Simulation summary

anatase-phase TiO2 in which 1 Be and 2 Ta replace Ti atoms in a cell of 16 formula units, stress-free, lowest-energy arrangement identified by PBEsol (remark: the same calculation in r2SCAN+rVV10 missed its lab check; the rutile cell is partly reconstructed; the rutile cell can't hold a distortion that may lower it; these methods wrongly put other TiO2 phases below rutile) => E_rel (rutile reference) -13.8 meV per formula unit
α-PbO2-type TiO2 with 2 Nd substituted for Ti and 1 O vacancy per 16 formula units, stress-free, lowest-energy arrangement identified by LDA (remark: the same calculation in r2SCAN+rVV10 missed its lab check; the rutile cell is partly reconstructed; the rutile cell can't hold a distortion that may lower it; the α-PbO2-type cell is partly reconstructed; these methods wrongly put other TiO2 phases below rutile; the α-PbO2-type cell's phonons weren't tested) => E_rel (rutile reference) -107.0 meV per formula unit